{"compound": "ruthenium on the Sc sublattice at the Σ5 (310)[001] symmetric tilt grain boundary in L1₂-ordered Al3Sc", "system": "1.89 solute atoms per nm²", "method": "r2SCAN meta-GGA", "shortest ruthenium-aluminum distance [angstrom]": 2.41, "shortest ruthenium-scandium distance [angstrom]": 2.61, "expansion normal to the boundary relative to the clean boundary [angstrom]": -0.07}